Calculated properties

At the rev-vdW-DF2 level, the SiH2Cl2/NiSi(111) adsorption system (Ni/Si-terminated, 8.6 CO/nm² preadsorbed) (1.16 nm² surface supercell) (remark: the surface itself rearranges) shows a Bader charge on the adsorbate (net) of 0.03 e, a change in surface work function after adsorption of -0.03 eV and an ω_max of the adsorbate (harmonic) of 2252 cm⁻¹.

According to r2SCAN on r2SCAN+rVV10 geometries, an isolated slab with 5 metal-atom layers built from bulk non-polar Pbcn Hf0.5Zr0.5O2 in the (111) orientation (cations ordered in alternating Hf and Zr planes, 2 H2O added to each face of the 48 Å² surface cell, Miller indices for a 4.9 × 5.7 × 5.2 Å cell) (remark: not checked against measurements; it may have no barrier to the lower form; only metastable) has a relative energy ΔE taking the bulk m-phase (P21/c) and isolated H2O at 0 K as zero of 178.7 meV per cation.

At the PBEsol on HSE06 geometries level, an interstitial F atom adjacent to Hf-site Nb (F_i–Nb_Hf) in baddeleyite-type hafnium dioxide (charge +1, spin 1/2, about C1 symmetry, nucleus: F with 2 O at 2.09 to 2.34 Å and 3 Hf at 2.23 to 2.42 Å, part of the defect, 2.09 Å from the atom with the most spin) (remark: in a test radical the isotropic part was over 25% off the all-electron value) shows an isotropic part of the fluorine-19 hyperfine coupling of 232 MHz and an axial component b of the fluorine-19 hyperfine interaction (A∥ = a_iso + 2b) of 197 MHz.

According to r2SCAN+rVV10//rev-vdW-DF2, acac-covered RuAl(110) with Al/Ru termination (1.01 nm² cell, acac: acetylacetonate) (remark: not checked against measurements; the surface itself rearranges; the slab's lower magnetic state isn't used) has an adlayer energy of formation normalized per adsorbate, 4.9 adsorbates per nm², reference gases CH4, H2O and H2 of 5.39 eV.

According to RPBE on rescaled r2SCAN geometries, a freestanding 1.75-nm-thick (100)-oriented thin film of cobalt monosilicide (P2_13) (ordered adsorption of 5.2 O atoms per nm² on the upper surface of a film 32 atomic layers thick, both surfaces ending in Co/Si and cut 0.87 Å above the next Co/Si layer, current flow at 300 K along the in-plane <100> direction that conducts less) (remark: not checked against measurements; for the clean film: functionals differ widely on its moments) has a ballistic conductance normalized to the clean-film value in the same crystallographic direction of 0.970.

At the r2SCAN level, the bound Br–vacancy pair, with the vacancy on the C site, in tantalum monocarbide (Fm-3m) (remark: not checked against measurements; the small cell strains the interstitial, raising its energy) shows a log₁₀(N_vac/N_host) for a trapped Br fraction of 0.5 at T = 100 °C of -74.7, a log₁₀(N_vac/N_host) for a trapped Br fraction of 0.5 at T = 400 °C of -41.1 and a log₁₀(N_vac/N_host) for a trapped Br fraction of 0.5 at T = 800 °C of -25.5.

At the ωB97M-V/SMD//B3LYP-D4 level, the first transition state in the aqueous cleavage of the Hf-O bond of Hf(OSiH3)2(OH)-OSiH3 (a cluster model of a silicate of Hf) by H2O2 (keeping its O-O bond) (3 further explicit waters, etchant at 1 mol/L, a path on which the metal first binds the new group; at this point: Hf-O forms and H transfer) shows a Wiberg bond index of the Hf–O bond to the leaving group of 0.64, an IAO-derived charge of the hafnium center of 1.70 e, a leaving-oxygen IAO charge of -0.97 e and a forming-bond Hf–O Wiberg index of 0.28.

At the r2SCAN level, O-site S adjacent to Si-site Mg (S_O–Mg_Si) in α-quartz silicon dioxide (charge +2, C1 symmetry, local vibrational mode: the only one, mainly a stretch of O-S, in a phonon gap) (remark: its lab check passed, but had no case like this; may lie within the host's longitudinal optical band) shows a harmonic isotope shift for ³²S → ³⁴S at the S atom of the defect of -4.4 cm⁻¹.

According to harmonic transition-state theory on RPBE//rev-vdW-DF2, the reaction Al(acac)Cl2* → Al(acac)Cl* + Cl* on Al-terminated NiAl(100) (acac: acetylacetonate) has a log₁₀(k_−1/s⁻¹), reverse step, per site with θ = 1 for each reacting adsorbate, T = 300 °C of 9.8 and a base-10 logarithm of the reactive sticking coefficient at 300 °C of 0.0.

At the r2SCAN level, the oxygen vacancy (V_O) close to the interface of gallium-terminated GaAs(001) with HfO2 (0.1 Å into the GaAs from interface 1, the upper cation-terminated (001) face of GaAs against HfO2, total charge 0, reaction: the O vacancy + H2 → 2 H on its cations) (remark: one path at one site in one model; not checked against measurements) shows an EIS relative to neutral site + H2(g) of 0.38 eV and an apparent reaction barrier measured from the isolated neutral site and gaseous H2 of 1.83 eV.

At the PBE0-D3(BJ)/SMD//B3LYP-D4 level, the Si-O bond-breaking step in wet etching of low-k OSG (modeled by the Si(CH3)(OH)2-OSiH3 cluster) by aqueous F⁻ (+1 explicit H2O, [etchant] = 1 M, associative route) (remark: this method missed its lab check; the change with temperature is unreliable; with so few waters the barrier may be far off) shows a base-10 logarithm of the per-bond Eyring rate in s⁻¹ at 80 °C and an etchant concentration of 1 mol L⁻¹ of 6.0.

According to HSE06, the •As(Ga2As) dangling bond near the Al2O3/GaAs(001) interface with As termination (1.2 Å into the GaAs from interface 1, the upper As-terminated (001) face of GaAs against Al2O3, total charge 0, reaction: among the atoms of As• + HCl, a step that breaks Cl-H and forms As-H) (remark: one path at one site in one model; a more direct path may be much lower; not checked against measurements) has a forward activation energy of 0.06 eV and a reverse barrier of 1.81 eV.